Compound & Space group & Case & Functional & Remark & Result \\
\hline
OH-terminated amorphous Al$_{2}$O$_{3}$ (7.2 OH nm⁻²) & - & surface Al atom (bonded to 5 O, and to O of the adsorbate; 2.0 Å below the adsorbate-free surface's top heavy atom) beside intact adsorbed HCHO, adsorbed at a surface density of 0.90 × 10¹⁴ per cm² & r²SCAN on r²SCAN+rVV10 geometries & one small patch, and a learned potential made the glass; the surface is metastable, as it has a lower form; at best metastable, as a reacted form is lower & Bader effective charge of aluminum in the ground state 2.52 e; Bader charge of Al with the core hole (hole charge included) 2.97 e \\
α-cristobalite SiO$_{2}$ (101) with silanol number α$_{OH}$ = 4.9 nm⁻² (single silanols) & - & Al atom (bonded to O and 2 C, and to O of the surface) of intact adsorbed AlMe2(OiPr), adsorbed at a surface density of 0.61 × 10¹⁴ per cm² & r²SCAN on r²SCAN+rVV10 geometries & - & Bader effective charge of aluminum in the ground state 2.36 e; Bader charge of Al with the core hole (hole charge included) 2.55 e; change in adsorbate Bader electron population from the ground state to the core-hole state (overestimates electron transfer) 0.13 \\
AlN & - & point defect Se$_{N}$, charge +1, atom: Al with 3 N at 1.86 Å and 1 Se at 2.34 Å, 2.3 Å from the defect & r2SCAN & - & ground-state partial charge on aluminum from Bader analysis 2.38 e; Bader charge difference Δq of Al (defective minus pristine crystal) -0.02 e \\
bare Si(100) in the p(2×2) buckled-dimer reconstruction & - & Al atom (bonded to 3 C, and to Si of the surface) of intact adsorbed AlEt3, adsorbed at a surface density of 0.85 × 10¹⁴ per cm² & r²SCAN on r²SCAN+rVV10 geometries & at best metastable, as a reacted form is lower & Bader effective charge of aluminum in the ground state 2.20 e; Bader charge of Al with the core hole (hole charge included) 1.89 e; change in adsorbate Bader electron population from the ground state to the core-hole state (overestimates electron transfer) 0.65 \\
NiAl(110) (clean surface) & - & surface Al atom (bonded to 6 Ni and 4 Al, and to N of the adsorbate; 0.1 Å above the adsorbate-free surface's top heavy atom) beside intact adsorbed NH2, adsorbed at a surface density of 1.08 × 10¹⁴ per cm² & r²SCAN on r²SCAN+rVV10 geometries & - & Bader effective charge of aluminum in the ground state 1.83 e; Bader charge of Al with the core hole (hole charge included) 0.54 e \\
ZrN & Fm-3m & Al migration by the vacancy mechanism, on Zr's site, paired with a vacancy of Zr & r2SCAN & - & Q$_{Bader}$(Al), lowest-energy state 2.51 e; magnetic moment of Al in the lowest-energy state 0.0 μB; defect-induced volume change upon relaxation, lowest-energy state -8.8 Å3; minimum Al-N distance in the ground state 2.00 Å \\
substitutional Al on the Ru site in amorphous Ru$_{46}$W$_{28}$N$_{26}$ & - & unweighted average over sites & r2SCAN & a learned potential made the glass & Bader charge on the Al atom 2.05 e; V$_{Bader}$(Al) 5.3 Å3; magnetic moment per Al atom 0.0 μB; separation of the aluminum atom from its closest neighbor 1.94 Å \\
TiSi$_{2}$ & Fddd & Al substituting for Si at the (001) stacking fault, 1/4[110] translation, with b the shortest axis and c the longest & r2SCAN & - & Bader charge on Al at the site closest to the fault plane 0.98 e; d$_{NN}$(Al), site closest to fault plane 2.564 Å; Bader charge of Al far from the fault 1.00 e; Al nearest-neighbour distance far from the fault plane 2.552 Å; relaxation volume Ω$_{rel}$ in the bulk-like region distant from the fault 3.5 Å3 \\
bare RuAl(110) & - & surface Al atom (bonded to 6 Ru and 4 Al, and to Ru of the adsorbate; 0.3 Å below the adsorbate-free surface's top heavy atom) beside intact adsorbed (benzene)(1,3-cyclohexadiene)ruthenium, coverage 1.00 per nm² & r²SCAN on r²SCAN+rVV10 geometries & partly dissociated, with a bond stretched by over 18%; at best metastable, as a reacted form is lower & Bader effective charge of aluminum in the ground state 1.89 e; Bader charge of Al with the core hole (hole charge included) 0.46 e \\
InGaZnO$_{4}$ & P2/m & Al$_{Ga}$–Si$_{Ga}$ center, Ga and Zn ordered in rows, charge +1, atom: Al with 4 O at 1.74 to 1.80 Å, part of the defect & r2SCAN & - & ground-state partial charge on aluminum from Bader analysis 2.49 e \\
rhombohedral perovskite LaAlO$_{3}$ & - & point defect V$_{O}$, charge +2, atom: Al with 5 O at 1.77 to 1.86 Å, 2.1 Å from the defect & r2SCAN & - & ground-state partial charge on aluminum from Bader analysis 2.48 e; Bader charge difference Δq of Al (defective minus pristine crystal) -0.04 e \\
uncovered (111) face of copper & - & Al atom (bonded to 3 C, and to 3 Cu of the surface) of intact adsorbed AlEt3, adsorbed at a surface density of 1.14 × 10¹⁴ per cm² & r²SCAN on r²SCAN+rVV10 geometries & - & Bader effective charge of aluminum in the ground state 2.14 e; Bader charge of Al with the core hole (hole charge included) 1.59 e; change in adsorbate Bader electron population from the ground state to the core-hole state (overestimates electron transfer) 1.17 \\
uncovered (111) face of aluminum & - & surface Al atom (bonded to 7 Al, and to O and Mo of the adsorbate; 0.1 Å below the adsorbate-free surface's top heavy atom; one of 2 alike) beside reacted MoO2Cl2 (split into ClMo (on Al), 2 × O (on Al) and Cl (on Al)), adsorbed at a surface density of 0.91 × 10¹⁴ per cm² & r²SCAN on r²SCAN+rVV10 geometries & other products may be lower & Bader effective charge of aluminum in the ground state 0.92 e; Bader charge of Al with the core hole (hole charge included) -0.73 e \\
Ta$_{4}$N$_{5}$ & I4/m & point defect Al$_{Ta}$ & r2SCAN & - & Bader charge on Al 2.55 e; μ(Al) 0.0 μB; relaxation volume ΔV$_{rel}$ -3.1 Å3; shortest Al-N interatomic distance 2.04 Å \\
a-Al$_{2}$O$_{3}$ with W(110) top and bottom electrodes & - & Al atom (bonded to 3 O at 1.87 to 1.97 Å and 3 W at 2.62 to 3.05 Å; 2.2 Å into the amorphous Al2O3 from the electrode's outer plane) in a stack & r2SCAN & one small model of the interface; the stack has a lower, rebuilt form & Bader atomic charge Q$_{B}$(Al) in the electronic ground state 2.08 e; number of extra electrons on the core-ionised atom in bands within approximately 1 eV of the Fermi level 0.09 \\
gaseous triisopropylaluminium (Al(iPr)3) & - & Al atom (bonded to 3 C), molecule in isolation & r²SCAN on r²SCAN+rVV10 geometries & - & Bader effective charge of aluminum in the ground state 2.20 e; Bader charge of Al with the core hole (hole charge included) 2.14 e \\